First-principles data

At the DFT (r2SCAN) level, the Na interstitial at the (11-20) prismatic stacking fault in AlN (aluminium nitride) (space group P6<sub>3</sub>mc) (1/2[1-101] translation, in the +1 charge state) (remark: not checked against measurements) shows a segregation energy at the lowest-energy site in the fault (negative = bound) of -3.188 eV. At the ωB97X-D3(BJ) level, gaseous SiCpH2⁻ (singlet, rearranged, anion of: (cyclopentadienyl)dihydridosilicon) shows a shortest silicon–carbon distance of 2.071 Å and a shortest silicon–hydrogen distance of 1.547 Å. At the LAK on r²SCAN geometries level, an O atom (bonded to 1 In and 3 Zn; 2.79 Å from the defect) at an O vacancy holding one H (charge -1; as H on metal; the missing O was bonded to 2 Ga and 2 Zn; nearest metals Ga at 1.3 Å, Zn at 1.8 Å, Zn at 2.0 Å, Zn at 3.1 Å and Ga at 3.6 Å) in amorphous oxide with a metal composition of In:Ga:Zn = 1:3:6 (remark: such values missed their lab check; a learned potential made the glass; metals trap two of the electrons, and in HSE06 such forms are almost never as stable as charge +1; includes a lasting rearrangement of the glass) shows an electric quadrupole coupling constant C_Q of the O-17 nucleus of 3.50 MHz. At the HSE06-D3(BJ)//r²SCAN+rVV10 level, the reaction AsH3(g) → AsH2* + H* (dissociative adsorption; AsH2 goes to the Si atom and H to the Ge atom) at two bonded surface atoms (bare Si and bare Ge) on H/Si(110) surface, H-covered everywhere but the reaction site (A = 1.25 nm² per surface cell) (remark: not checked against measurements) shows an E<sub>ads</sub> before reaction (negative = bound) of -0.98 eV and a reaction energy from separated reactants to product of -2.25 eV. According to transition-state theory on rev-vdW-DF2//r²SCAN+rVV10, the reaction Ta(NMe2)5 → Ta(NMe2)4* + NMe2* (Ta(NMe2)5 = pentakis(dimethylamido)tantalum) at a full inhibitor layer of bis(dimethylamino)dimethylsilane (bound by SiMe2(NMe2)2 → SiC6H17N2* + ½ H2; 1.9 per nm²), less one molecule per cell, on bare Ru(0001) surface (in-plane cell area 1.57 nm², pressure of the gas 10 Pa) (remark: not checked against measurements; an unconfirmed saddle; the inhibitors move aside, over an unknown barrier; with estimated vibrations) has a log10 of the forward rate constant from the adsorbed state (s⁻¹) at 250 °C of -1.6. At the PW6B95-D3(BJ)//ωB97X-D3(BJ) level, the reactant complex of the gas-phase reaction Mo(MeCp)(CO)2(NO) + C6H5OH → Mo(OC6H5)(CO)2(NO) + MeCpH (singlet; second reactant: a molecular model of a phenolic hydroxyl; surface modeled: an oxidised carbon mask, or a resist; MeCpH: 1-methylcyclopentadiene) (remark: not checked against measurements) shows an enthalpy relative to the separated reactants at 298 K of -34.9 kJ/mol. According to rev-vdW-DF2//r²SCAN+rVV10, WF<sub>6</sub> adsorbed on fluorinated monoclinic HfO<sub>2</sub>(001) with 7.6 bridging F per nm² (undissociated, 0.95 molecules/nm²) (remark: not checked against measurements; one of several forms of this termination; the surface is metastable, as it has a lower form) has a ΔE<sub>ads</sub> (negative means binding) of -0.94 eV. According to r²SCAN+rVV10, isolated Co atom on defective free-standing ML GaS (one V_S, upper face) (transition-state structure for through-plane migration across the sheet) has a sheet deformation energy of 0.93 eV. At the DFT (r2SCAN) level, Au (gold) (space group Fm-3m) (pure shear stress on the (110) plane in the [001] direction) shows a small-strain shear modulus of 23.9 GPa. According to r²SCAN with spin–orbit coupling + Boltzmann transport with a constant relaxation time, intermetallic YCuIn (space group P-62m) (geometry optimized at the r²SCAN level) (remark: the same calculation in r2SCAN missed its lab check on Hall coefficients for a constant mean free path; so anisotropic that a polycrystal's value can lie far from the mean) has a low-field Hall coefficient R<sub>0</sub> for H ∥ a at T = 295 K of 2.14 ×10⁻¹⁰ m³/C, an ordinary Hall resistivity per unit field ρ<sub>H</sub>/B at 295 K for weak B along c (negative for electron-like conduction) of 22.1 ×10⁻¹⁰ m³/C and a directional mean of the ordinary Hall coefficient for ω<sub>cτ</sub> ≪ 1 at 295 K (R<sub>H</sub> < 0 for electrons) of 8.79 ×10⁻¹⁰ m³/C. At the RPBE//r²SCAN+rVV10 level, the reaction SiH2Cl2(g) → SiH2Cl* + Cl* (dissociative adsorption) at two neighbouring atoms of a step's edge (bare C and bare C) on otherwise H-covered 4H-SiC(0001) with bilayer steps (2.62 nm² cell) (remark: not checked against measurements) shows an E<sub>ads</sub> before reaction (negative = bound) of 0.20 eV and a reaction energy from separated reactants to product of -0.49 eV. At the LAK on r²SCAN geometries level, an In atom (neighbours O at 2.17, 2.19, 2.20, 2.21, 2.23 and 2.32 Å; nearest metal Zn at 3.09 Å; 6.02 Å from the defect) at an O vacancy (charge +1; the missing O was bonded to 1 In and 3 Zn; nearest metals In at 2.2 Å, Zn at 2.4 Å, Zn at 2.5 Å, Zn at 2.6 Å and Zn at 3.3 Å) in a-InZnO (In:Zn = 1:2) (remark: not checked against measurements; a learned potential made the glass; the structure isn't a minimum in HSE06; it may ionize in a larger cell; the isotropic part lacks core polarization; this form is never the stable one in HSE06) shows an isotropic ¹¹⁵In HFCC of 23.8 MHz, an A<sub>min</sub>(¹¹⁵In) (hyperfine principal value of smallest magnitude) of 22.4 MHz, a ¹¹⁵In hyperfine coupling tensor principal component (intermediate in magnitude) of 22.5 MHz and a ¹¹⁵In HFCC (largest-magnitude principal component) of 26.5 MHz. At the a collision-limit estimate on r²SCAN-D4//PBE0-D3(BJ) level, the gas-phase reaction SrF2 → SrF + F (remark: not checked against measurements) shows an upper limit of log10 k∞ (k∞ in s⁻¹) at 200 °C of -47.1, an upper limit of log10 k∞ (k∞ in s⁻¹) at 300 °C of -36.1 and an upper limit of log10 k∞ (k∞ in s⁻¹) at 400 °C of -28.4. At the r²SCAN+rVV10 level, a free-standing (101) film of 6 cation layers cut from tetragonal (P42/nmc) HfO2 (indexed on a 3.6 × 3.6 × 5.2 Å cell, bare, doped with 1 Ti for Hf per 45 Å² cell, dopants in the middle layers) (remark: not checked against measurements) shows a solution energy E<sub>sol</sub> referenced to rutile-phase TiO<sub>2</sub> and monoclinic HfO<sub>2</sub> of 0.189 eV per Ti and a magnitude of the dopant-induced change in the vacuum potential step across the slab of 0.01 eV. At the one-shot HSE06 on r²SCAN+rVV10 orbitals and geometries level, an unsupported (111) nanosheet comprising 5 cationic layers of orthorhombic Pca21-Hf<sub>0.5</sub>Zr<sub>0.5</sub>O<sub>2</sub> (polar c axis, alternating Hf/Zr planes, 4 × (O → 2 F) per 45 Å² surface cell on each side) (remark: not checked against measurements; the k-mesh can miss a band edge) shows an electron affinity from the bulk CBM at the positive polar surface of 3.63 eV and an E<sub>ea</sub> relative to the bulk conduction-band edge (negatively polarised face) of 4.32 eV. According to r²SCAN+rVV10, a single F adatom on monolayer WSe<sub>2</sub> (remark: may depend on the cell and k-mesh) has a shortest interatomic distance to Se at the top of the lowest hopping barrier of 2.49 Å, a Δz from the clean surface's topmost atom, at the saddle point of the hop with the lowest activation energy of 1.66 Å, a Bader charge at the saddle point for the most favorable hop of -0.70 e and a magnitude of the adatom's Hirshfeld magnetic moment (spin only) at the easiest hop's transition state of 0.06 Bohr magnetons.